First-principles data

HSE06 hybrid DFT run on CdSn₂S₃ (Cmmm, no. 65) finished: DOS near EF (about ±0.4 eV) = 0.082 states/eV per atom